Relaxed structures from a DFT study of these cases:
- a Ga vacancy with added H near the interface of amorphous HfO2 on amorphous InGaZnO4
- a Ga vacancy near the interface of amorphous HfO2 on amorphous InGaZnO4

They can include metastable forms and reference structures, such as a clean host or a free molecule. Learned potentials proposed many of the starting structures, and made any amorphous part.

A periodic cell (Ga19Hf40In20O160Zn20, charge -3), relaxed in r2SCAN:
259
Lattice="11 0 0 0 11 0 0 0 26.3517" pbc="T T T"
O 7.917 1.107 0.044
O 6.059 8.411 0.113
In 1.716 9.332 0.268
O 5.216 0.096 0.448
O 4.361 5.729 0.431
Ga 0.802 4.371 0.686
O 3.44 8.287 0.66
O 10.308 5.597 0.841
Zn 5.231 2.038 0.998
In 9.589 2.118 0.954
O 0.173 7.968 1.14
O 7.608 9.836 1.529
Zn 6.932 7.451 1.592
O 7.149 5.406 1.692
In 4.882 9.585 1.815
In 1.85 1.071 1.883
O 0.677 2.844 1.936
O 1.802 5.413 1.932
In 9.662 9.548 1.893
O 0.711 10.316 1.855
Zn 7.266 0.634 2.108
O 3.63 2.177 2.164
Ga 8.965 5.521 2.225
In 3.626 6.631 2.209
O 6.613 2.433 2.333
O 8.733 7.459 2.303
Ga 0.637 6.805 2.506
O 9.243 0.863 2.71
O 9.194 3.672 2.65
O 3.202 10.511 2.704
Zn 2.932 3.822 2.791
O 5.344 7.766 2.796
Zn 6.206 4.192 2.991
O 1.973 7.883 3.103
O 4.478 4.9 3.416
O 5.816 10.882 3.424
O 10.431 5.94 3.624
Ga 1.694 9.687 3.568
Zn 4.186 0.959 3.715
In 0.048 3.831 3.798
Zn 8.192 2.416 3.929
O 10.248 9.271 3.935
O 1.195 0.618 4.111
O 1.957 3.982 4.454
O 7.61 5.962 4.533
In 9.065 7.589 4.552
In 10.187 0.293 4.688
In 5.722 7.203 4.806
O 3.598 6.851 4.904
Ga 6.782 10.381 4.886
O 6.716 3.241 4.981
O 7.231 8.65 4.965
O 10.131 2.572 5.165
O 8.147 0.628 5.291
O 2.393 9.597 5.298
O 3.711 1.732 5.401
In 3.565 4.826 5.471
Ga 7.18 4.77 5.891
Zn 5.378 2.127 6.138
Ga 2.924 8.057 6.099
In 2.034 0.577 6.159
O 5.553 5.573 6.259
O 5.917 0.026 6.389
O 9.736 7.522 6.519
O 0.02 10.621 6.574
O 4.71 8.371 6.764
Ga 10.575 3.045 6.919
Ga 7.703 0.923 7.164
O 10.943 4.803 7.172
Zn 0.146 8.704 7.223
O 1.68 7.488 7.288
O 3.066 4.524 7.396
O 8.203 4.806 7.396
Ga 4.841 10.04 7.54
O 0.946 1.943 7.631
Ga 9.58 6.052 7.598
O 6.454 2.227 7.714
O 9.172 2.123 7.758
Zn 5.407 6.813 7.791
O 3.103 10.606 7.758
Zn 1.515 5.71 8.084
O 8.463 10.531 8.101
In 10.398 0.408 8.505
O 7.056 7.251 8.706
In 7.856 3.414 9.035
Ga 3.812 4.475 9.14
O 0.492 9.626 9.115
O 5.731 10.366 9.097
O 10.077 6.656 9.227
Zn 1.823 2.499 9.271
O 4.516 6.124 9.302
In 7.568 9.109 9.313
Ga 2.33 9.989 9.358
Zn 5.502 1.406 9.471
O 3.907 2.644 9.491
O 1.997 4.739 9.73
O 7.234 1.79 10.246
O 6.378 4.366 10.235
O 3.571 8.929 10.175
O 2.157 0.573 10.252
O 10.068 1.054 10.437
O 9.245 3.955 10.549
In 6.223 6.464 10.565
Ga 9.629 5.769 10.727
O 9.146 9.247 10.787
O 1.329 7.701 10.883
Ga 0.004 8.901 10.922
Ga 4.935 9.867 11.037
O 1.216 2.702 11.19
O 6.424 8.727 11.157
In 8.353 0.535 11.401
O 5.047 0.666 11.374
In 3.381 1.856 11.546
Zn 0.643 0.801 11.572
Ga 1.635 4.466 11.585
O 8.134 6.432 11.617
Zn 6.793 3.273 11.772
Ga 2.883 7.861 11.807
O 0.02 5.384 11.9
O 3.454 4.003 12.002
O 4.589 6.784 12.028
O 0.37 10.051 12.33
In 9.931 3.239 12.428
In 8.363 8.457 12.631
O 3.944 9.262 12.716
O 7.995 2.173 12.868
Ga 4.377 5.222 12.949
O 7.733 10.508 13.06
O 6.111 4.481 13.216
O 2.238 6.772 13.337
O 10.184 7.641 13.341
O 2.72 1.078 13.376
O 10.795 1.593 13.364
Zn 5.416 8.152 13.421
O 1.207 4.071 13.589
Zn 7.753 5.758 13.609
O 9.438 4.671 13.931
Hf 0.2 6.077 13.94
O 7.092 7.545 13.927
Zn 10.639 10.504 13.993
Zn 3.074 10.305 14.156
Hf 1.483 2.295 14.392
Hf 7.505 0.939 14.589
O 4.253 5.511 14.791
O 1.846 8.89 14.936
O 5.73 2.257 15.064
Hf 2.99 7.224 15.251
O 4.734 8.27 15.308
O 9.127 10.87 15.251
Hf 5.698 4.241 15.375
O 0.777 0.284 15.535
O 8.567 2.373 15.664
O 7.374 5.201 15.653
O 1.631 5.808 15.736
O 2.969 2.675 15.849
O 6.221 10.864 15.792
O 10.207 6.101 15.853
O 0.266 2.766 15.983
Hf 9.238 4.341 16.091
O 3.495 10.739 16.065
Hf 10.087 1.162 16.487
Hf 4.583 1.295 16.504
Hf 5.854 9.078 16.747
Hf 1.334 9.715 16.763
O 7.538 8.091 16.922
O 2.443 7.849 17.234
O 10.817 8.28 17.179
O 5.455 4.293 17.355
Hf 0.611 6.421 17.369
Hf 1.806 3.341 17.472
O 10.918 4.378 17.589
O 10.487 10.631 17.824
O 8.363 4.66 17.91
O 5.12 7.423 17.909
O 5.887 1.484 18.067
Hf 6.747 6.112 18.113
Hf 9.05 8.771 18.143
O 9.39 2.014 18.24
O 3.508 2.286 18.274
O 2.328 10.301 18.374
O 2.129 5.155 18.526
O 5.154 9.921 18.56
O 7.99 10.434 18.581
O 1.069 2.015 18.712
Hf 3.571 8.523 19.006
Hf 5.249 3.239 19.147
Hf 9.838 3.832 19.231
O 8.117 7.201 19.184
O 10.61 6.138 19.301
Hf 9.673 0.491 19.595
Hf 6.328 0.263 19.744
Hf 2.59 0.87 19.691
O 5.852 5.323 19.696
O 1.692 7.814 19.746
O 9.986 8.876 19.999
O 6.873 2.55 20.173
Hf 1.399 5.792 20.333
O 4.586 1.295 20.399
O 8.644 4.818 20.492
O 0.494 0.186 20.608
O 9.688 2.264 20.718
O 0.439 4.064 20.713
O 4.288 7.618 20.664
O 3.006 9.956 20.653
O 4.17 3.849 20.78
O 8.135 0.193 20.929
Hf 9.274 6.729 20.872
Hf 0.794 9.147 21.054
O 2.277 2.008 21.412
O 6.001 9.939 21.464
Hf 4.687 5.738 21.566
Hf 7.594 3.584 21.726
Hf 0.372 2.283 21.847
O 0.163 7.023 21.759
O 7.923 7.842 21.867
O 2.558 5.943 21.966
Hf 4.143 2.361 22.316
O 6.517 5.224 22.274
Hf 4.194 9.247 22.255
Hf 7.915 9.795 22.388
O 2.082 8.699 22.627
O 10.087 9.55 22.589
O 4.043 0.255 22.849
O 8.94 5.613 22.831
O 6.193 2.466 22.872
O 5.09 7.4 23.091
O 8.788 2.862 23.215
O 4.155 4.306 23.206
O 0.586 0.84 23.444
Hf 1.532 6.958 23.423
O 0.433 3.429 23.508
Hf 7.241 6.743 23.552
O 8.524 0.133 24.01
O 7.235 8.799 24.111
O 3.256 2.151 24.303
Hf 9.681 4.446 24.321
Hf 10.406 10.427 24.383
Hf 7.361 2.007 24.538
O 3.988 9.293 24.507
O 6.129 0.353 24.562
O 0.097 6.035 24.6
O 2.952 6.35 24.69
Hf 4.13 0.268 24.871
O 5.887 5.866 24.889
O 0.61 8.652 24.907
Hf 1.187 2.08 24.983
Hf 3.963 4.364 25.168
O 8.487 6.428 25.214
Hf 4.578 7.433 25.31
O 8.151 3.7 25.48
O 5.519 3.101 25.749
Hf 7.261 10.059 25.789
O 10.819 0.802 25.932
O 10.68 3.329 25.899
Hf 10.146 7.297 25.858
O 9.288 9.279 25.913
O 2.207 3.722 25.998
O 2.383 0.395 26.1
Zn 6.75 4.788 26.27

A periodic cell (Ga19Hf40In20O160Zn20, charge -3), relaxed in r2SCAN:
259
Lattice="11 0 0 0 11 0 0 0 26.3517" pbc="T T T"
O 7.894 1.034 0.041
O 6.085 8.375 0.075
In 1.76 9.312 0.219
O 5.212 0.06 0.444
O 4.409 5.693 0.43
Ga 0.877 4.342 0.719
O 3.463 8.249 0.662
In 9.523 2.168 0.898
O 10.373 5.578 0.858
Zn 5.27 1.998 1.013
O 0.236 7.946 1.111
O 7.618 9.767 1.523
Zn 6.993 7.472 1.574
O 7.184 5.396 1.716
In 4.87 9.55 1.814
In 9.705 9.576 1.835
O 0.767 10.277 1.812
In 1.883 1.031 1.931
O 0.783 2.851 1.99
O 1.86 5.381 1.956
Zn 7.303 0.582 2.097
O 3.682 2.116 2.189
Ga 9.008 5.482 2.211
In 3.667 6.576 2.223
O 6.683 2.406 2.336
O 8.801 7.434 2.262
Ga 0.67 6.766 2.472
O 9.313 0.781 2.582
O 9.233 3.629 2.644
O 5.389 7.727 2.766
O 3.217 10.416 2.803
Zn 2.962 3.748 2.856
Zn 6.232 4.168 2.979
O 2.002 7.821 3.115
O 4.513 4.842 3.43
O 5.834 10.849 3.363
O 10.466 5.907 3.608
Ga 1.629 9.606 3.566
Zn 4.21 0.897 3.743
In 0.105 3.828 3.815
Zn 8.165 2.438 3.933
O 10.35 9.247 3.878
O 1.245 0.578 4.07
O 2.008 3.989 4.524
O 7.682 5.938 4.547
In 9.118 7.577 4.484
In 10.185 0.34 4.558
In 5.809 7.158 4.753
Ga 6.797 10.359 4.83
O 3.697 6.795 4.88
O 7.296 8.638 4.913
O 6.71 3.261 5.015
O 10.133 2.567 5.129
O 8.125 0.669 5.158
O 3.7 1.689 5.404
O 2.102 9.395 5.412
In 3.643 4.786 5.536
Ga 7.253 4.763 5.929
In 2.03 0.51 6.144
Zn 5.375 2.116 6.139
Ga 3.019 7.955 6.103
O 5.891 0.056 6.275
O 5.633 5.583 6.282
O 9.914 7.436 6.413
O 10.959 10.706 6.386
O 4.763 8.448 6.673
Zn 0.39 8.742 6.684
Ga 10.583 2.922 6.908
Ga 7.676 0.864 7.081
O 0.123 4.648 7.133
O 1.791 7.275 7.248
O 8.357 4.764 7.395
Ga 9.809 5.941 7.441
O 3.279 4.354 7.511
Ga 4.848 10.09 7.548
O 0.959 1.824 7.577
O 9.152 2.059 7.732
O 6.479 2.187 7.722
Zn 5.577 6.951 7.699
O 8.504 10.386 7.775
O 3.11 10.638 7.817
Zn 1.724 5.487 8.062
In 10.347 0.236 8.395
O 0.586 9.479 8.592
O 7.186 7.203 8.654
O 5.982 10.466 8.893
In 7.827 3.31 9.046
Zn 2.06 2.125 9.082
O 4.49 6.335 9.11
O 10.469 6.359 9.146
Ga 4.186 4.449 9.237
In 7.642 9.13 9.177
Zn 5.483 1.312 9.473
O 3.906 2.586 9.505
Ga 2.335 9.76 9.463
Ga 0.01 8.096 9.719
O 6.108 4.401 9.941
O 3.941 8.889 9.9
O 2.404 5.296 9.995
O 1.915 0.318 10.337
O 9.75 0.806 10.274
O 9.399 8.659 10.265
Ga 3.267 7.09 10.403
O 7.063 1.924 10.482
In 6.362 6.505 10.547
O 1.657 8.086 10.474
O 9.235 3.819 10.557
Ga 9.715 5.582 10.681
O 1.295 2.713 10.829
O 4.803 0.517 11.145
O 6.665 8.807 11.066
Ga 5.002 9.703 11.242
Zn 0.33 0.917 11.335
O 8.247 6.313 11.441
In 3.264 1.769 11.559
Ga 1.706 4.365 11.556
In 8.119 0.516 11.665
O 4.584 6.614 11.693
Zn 6.535 3.304 11.797
O 0.12 5.362 11.861
O 3.474 3.872 12.05
In 8.754 8.221 12.306
O 9.502 10.158 12.473
In 9.731 3.274 12.6
O 4.309 9.261 12.889
O 7.937 2.242 13.015
Ga 4.153 5.336 12.97
O 10.794 1.536 13.142
O 5.908 4.419 13.172
O 6.75 10.871 13.189
O 2.604 0.992 13.371
O 2.432 6.377 13.376
O 1.243 3.854 13.523
O 10.272 7.437 13.587
O 7.466 7.96 13.879
Zn 5.952 9.033 13.852
Hf 0.418 5.91 13.982
Zn 3.205 10.264 14.048
Zn 10.225 10.654 14.063
O 9.767 4.572 14.173
Hf 1.379 2.148 14.444
Hf 7.145 1.068 14.701
O 1.971 8.842 14.8
O 4.42 5.617 14.878
Zn 8.587 7.145 15.131
O 5.527 2.357 15.17
Hf 3.165 7.257 15.199
Hf 5.893 4.37 15.251
O 8.711 10.97 15.383
O 0.414 0.163 15.51
O 4.871 8.386 15.499
O 8.36 2.519 15.792
O 7.499 5.402 15.763
O 1.632 5.894 15.768
O 2.78 2.651 15.899
O 5.914 10.926 15.928
O 0.093 2.668 16.02
O 10.127 6.247 16.037
O 3.175 10.886 16.006
Hf 9.304 4.324 16.169
Hf 9.794 1.172 16.568
Hf 4.433 1.328 16.566
Hf 1.473 9.737 16.581
O 7.69 7.952 16.828
Hf 6.014 9.153 17.02
O 2.53 7.875 17.191
O 10.882 8.41 17.211
O 5.538 4.358 17.324
Hf 0.667 6.535 17.42
Hf 1.727 3.318 17.522
O 10.944 4.418 17.586
O 8.399 4.662 18.019
O 10.064 10.679 17.951
O 5.854 1.554 18.073
Hf 6.807 6.06 18.084
O 5.253 7.537 18.066
Hf 9.051 8.775 18.2
O 3.451 2.308 18.315
O 9.327 2.101 18.351
O 7.459 10.062 18.397
O 2.137 10.313 18.381
O 2.155 5.145 18.543
O 4.866 10.089 18.559
O 0.974 2.001 18.802
Hf 3.548 8.538 19.01
Hf 5.255 3.3 19.114
O 8.148 7.179 19.205
Hf 9.867 3.908 19.288
O 10.638 6.116 19.331
Hf 6.27 0.294 19.698
Hf 9.816 0.627 19.712
Hf 2.57 0.833 19.716
O 5.882 5.31 19.708
O 1.677 7.786 19.696
O 10.007 8.824 20.03
O 6.839 2.537 20.194
Hf 1.452 5.788 20.348
O 4.551 1.274 20.417
O 8.68 4.842 20.581
O 8.174 0.1 20.723
O 0.545 0.196 20.687
O 4.277 7.626 20.686
O 2.966 9.926 20.653
O 4.177 3.861 20.776
O 0.488 4.09 20.76
O 9.682 2.346 20.857
Hf 9.301 6.763 20.897
Hf 0.824 9.119 21.061
O 2.294 2.023 21.427
O 6.012 9.973 21.472
Hf 4.725 5.732 21.563
Hf 7.596 3.564 21.729
O 0.21 7.038 21.774
Hf 0.425 2.357 21.918
O 7.906 7.853 21.856
O 2.596 5.943 21.987
Hf 4.162 2.349 22.302
O 6.555 5.22 22.29
Hf 4.203 9.226 22.262
Hf 7.917 9.802 22.346
O 2.109 8.685 22.636
O 10.098 9.573 22.563
O 4.029 0.228 22.848
O 6.203 2.433 22.879
O 8.995 5.695 22.905
O 5.124 7.403 23.108
O 4.193 4.294 23.201
O 8.735 2.95 23.306
Hf 1.554 6.947 23.439
O 0.61 0.863 23.467
O 0.449 3.466 23.565
Hf 7.279 6.742 23.567
O 8.533 0.168 23.951
O 7.313 8.798 24.094
O 3.292 2.145 24.303
Hf 9.687 4.466 24.401
Hf 10.399 10.449 24.364
O 3.985 9.268 24.521
O 6.135 0.321 24.553
Hf 7.329 2.009 24.58
O 0.121 6.044 24.63
O 2.973 6.311 24.7
Hf 4.139 0.252 24.863
O 5.922 5.829 24.882
O 0.614 8.657 24.884
Hf 1.219 2.059 25.03
Hf 4.008 4.33 25.162
O 8.498 6.36 25.289
Hf 4.595 7.397 25.312
O 5.58 3.054 25.741
O 8.242 3.612 25.666
Hf 7.26 10.03 25.782
O 10.803 0.806 25.93
O 10.75 3.327 25.935
Hf 10.165 7.301 25.872
O 9.306 9.282 25.902
O 2.27 3.69 26.018
O 2.395 0.397 26.101
Zn 6.806 4.802 26.28

A periodic cell (Ga19Hf40In20O160Zn20, charge -1), relaxed in r2SCAN:
259
Lattice="11 0 0 0 11 0 0 0 26.3517" pbc="T T T"
O 7.894 1.073 0.045
O 6.019 8.378 0.136
In 1.694 9.298 0.256
O 5.195 0.088 0.435
O 4.372 5.655 0.417
Ga 0.791 4.328 0.68
O 3.403 8.238 0.663
O 10.272 5.54 0.793
In 9.583 2.065 0.938
Zn 5.203 2.028 1.001
O 0.149 7.908 1.192
O 7.602 9.8 1.53
Zn 6.881 7.423 1.615
O 7.109 5.378 1.729
In 4.857 9.573 1.792
In 1.862 1.04 1.85
O 0.671 2.8 1.931
In 9.652 9.505 1.914
O 0.737 10.256 1.889
O 1.754 5.371 1.964
Zn 7.256 0.625 2.066
In 3.613 6.551 2.142
O 3.604 2.196 2.177
Ga 8.956 5.478 2.154
O 6.577 2.424 2.344
O 8.663 7.396 2.373
O 9.178 3.644 2.612
Ga 0.642 6.792 2.59
O 9.24 0.843 2.713
O 3.224 10.528 2.719
O 5.253 7.753 2.808
Zn 2.916 3.813 2.889
Zn 6.155 4.168 3.047
O 2.023 7.8 3.227
O 5.811 10.902 3.381
O 4.445 4.9 3.502
O 10.376 5.899 3.627
Ga 1.764 9.654 3.565
Zn 4.232 1.029 3.711
In 0.024 3.803 3.752
Zn 8.202 2.405 3.896
O 10.195 9.237 3.96
O 1.214 0.579 4.123
O 1.894 3.98 4.533
In 8.97 7.553 4.559
In 10.214 0.257 4.688
O 7.308 6.021 4.839
In 5.623 7.286 4.804
Ga 6.788 10.415 4.835
O 7.189 8.682 4.933
O 6.768 3.226 4.985
O 10.148 2.582 5.164
O 8.189 0.605 5.286
O 3.681 6.629 5.274
O 2.497 9.582 5.291
O 3.749 1.922 5.399
In 3.509 4.559 5.674
In 2.08 0.592 6.1
Zn 5.497 2.095 6.128
Ga 7.074 4.677 6.082
Ga 2.915 8.039 6.153
O 5.855 0.08 6.275
O 9.769 7.461 6.461
O 0.074 10.591 6.624
O 4.744 8.414 6.724
Ga 10.665 3.098 6.887
O 5.408 4.908 6.905
Ga 7.877 0.927 7.138
Zn 0.087 8.705 7.194
O 0.067 4.809 7.388
O 8.314 4.763 7.413
O 1.679 7.601 7.387
O 1.056 1.954 7.488
Ga 4.856 10.101 7.469
Ga 9.655 6.041 7.605
O 9.291 2.139 7.733
O 6.611 2.159 7.726
O 2.944 4.407 7.705
Zn 5.443 6.929 7.76
O 3.128 10.696 7.756
O 8.576 10.562 8.138
Zn 1.677 5.845 8.248
In 10.529 0.482 8.531
O 7.067 7.278 8.705
Zn 2.254 2.8 8.757
Ga 4.672 4.414 8.786
In 7.965 3.361 9.044
O 5.79 10.33 8.987
O 4.469 6.214 9.228
O 10.007 6.852 9.192
O 4.205 2.656 9.31
In 7.561 9.157 9.297
O 0.507 9.657 9.339
Ga 2.311 10.191 9.349
Zn 5.697 1.276 9.449
O 6.264 4.421 9.984
O 3.423 8.957 10.131
O 1.959 6.09 10.161
O 2.068 0.727 10.263
O 10.159 1.413 10.325
O 7.282 1.895 10.434
O 1.756 3.259 10.59
O 9.099 4.201 10.559
In 6.103 6.553 10.562
Ga 9.411 6.017 10.651
O 9.032 9.427 10.847
Ga 2.677 7.527 11.071
O 6.274 8.729 11.12
O 5.009 0.633 11.224
Ga 10.929 9.297 11.158
Ga 4.778 9.844 11.228
In 3.443 1.926 11.324
Ga 1.392 4.836 11.366
In 8.652 0.645 11.489
Zn 0.679 1.337 11.577
O 7.981 6.655 11.615
Zn 6.658 3.266 11.767
O 10.769 5.626 11.921
O 1.073 8.045 11.921
O 4.226 6.751 11.961
O 10.822 10.714 12.361
In 9.643 3.676 12.538
In 7.994 8.678 12.625
O 3.859 3.385 12.756
O 3.892 9.461 12.801
O 8.179 2.272 12.927
O 0.425 2.795 12.92
Ga 4.023 5.194 12.914
O 6.114 4.598 13.08
O 2.012 5.12 13.142
O 7.705 10.711 13.102
O 2.552 1.169 13.275
Zn 4.988 8.09 13.496
Zn 7.452 5.974 13.624
O 9.914 8.255 13.59
Hf 0.114 6.721 13.696
O 9.241 5.183 13.9
O 6.773 7.723 13.941
Hf 2.143 2.934 14.018
Zn 10.724 10.107 14.19
Zn 3.055 10.476 14.237
O 1.88 7.498 14.646
Hf 7.804 1.017 14.654
O 4.376 5.691 14.68
O 1.541 8.918 14.901
O 6.178 2.29 15.068
Hf 5.622 4.185 15.243
O 9.418 0.122 15.346
O 4.483 8.428 15.367
O 9.145 2.646 15.538
O 3.654 3.019 15.638
O 10.683 6.059 15.621
O 0.896 0.023 15.653
O 1.04 2.655 15.695
O 7.235 5.308 15.675
Hf 9.212 4.593 15.946
O 6.526 10.892 15.856
O 3.862 10.875 15.984
Hf 3.49 6.848 16.095
O 2.165 5.296 16.273
Hf 4.881 1.412 16.453
Hf 10.573 1.408 16.538
Hf 5.74 9.255 16.671
O 7.297 8.029 17.012
Hf 1.015 9.564 16.973
O 10.577 8.062 17.243
Hf 2.101 3.445 17.278
O 5.497 4.249 17.287
O 10.893 4.213 17.376
Hf 0.639 6.255 17.413
O 2.188 7.8 17.358
O 4.771 7.206 17.669
O 8.401 4.769 17.818
O 10.448 10.579 17.866
Hf 6.724 6.042 17.976
O 5.98 1.447 18.118
O 9.401 1.986 18.186
O 3.588 2.291 18.168
Hf 8.886 8.678 18.212
O 1.112 1.912 18.326
O 2.314 10.251 18.298
O 5.135 9.793 18.567
O 7.915 10.385 18.645
O 2.098 5.067 18.717
Hf 3.441 8.537 19.083
Hf 5.278 3.238 19.153
Hf 9.849 3.81 19.155
O 10.585 5.998 19.246
O 8.017 7.113 19.199
Hf 9.558 0.488 19.542
Hf 2.548 0.882 19.556
O 5.791 5.309 19.603
Hf 6.288 0.21 19.802
O 1.601 7.799 19.832
O 9.895 8.729 20.029
O 6.851 2.529 20.209
O 4.536 1.271 20.34
O 8.602 4.751 20.407
Hf 1.331 5.731 20.421
O 0.401 0.163 20.535
O 2.983 9.965 20.611
O 9.631 2.248 20.68
O 0.389 3.976 20.694
O 4.256 7.606 20.653
O 4.154 3.815 20.756
Hf 9.213 6.654 20.852
O 8.084 0.168 20.974
Hf 0.664 9.136 21.096
O 2.219 1.962 21.307
Hf 4.656 5.703 21.528
O 5.963 9.884 21.485
Hf 7.621 3.561 21.741
Hf 0.316 2.203 21.821
O 0.083 6.937 21.799
O 7.916 7.785 21.89
O 2.542 5.927 21.997
O 6.476 5.199 22.22
Hf 4.105 2.322 22.272
Hf 4.136 9.221 22.255
Hf 7.875 9.746 22.411
O 2.024 8.685 22.61
O 10.066 9.505 22.591
O 4.013 0.229 22.828
O 8.869 5.468 22.79
O 6.156 2.446 22.864
O 5.046 7.368 23.087
O 8.766 2.78 23.249
O 4.12 4.268 23.172
O 0.564 0.775 23.43
Hf 1.502 6.939 23.438
O 0.401 3.363 23.485
Hf 7.208 6.681 23.54
O 8.5 0.052 24.036
O 7.189 8.737 24.127
O 3.22 2.122 24.272
Hf 9.649 4.396 24.335
Hf 10.381 10.383 24.397
O 6.112 0.3 24.545
Hf 7.301 1.989 24.543
O 3.952 9.268 24.501
O 0.077 5.982 24.589
O 2.926 6.321 24.709
Hf 4.114 0.247 24.855
O 5.864 5.82 24.874
O 0.595 8.595 24.917
Hf 1.162 2.047 24.951
Hf 3.931 4.317 25.129
O 8.493 6.396 25.167
Hf 4.563 7.403 25.279
O 8.101 3.685 25.489
O 5.487 3.045 25.72
Hf 7.251 10.015 25.785
O 10.816 0.745 25.934
O 10.661 3.275 25.893
Hf 10.141 7.247 25.859
O 9.28 9.223 25.931
O 2.18 3.688 25.978
O 2.376 0.358 26.101
Zn 6.68 4.747 26.301
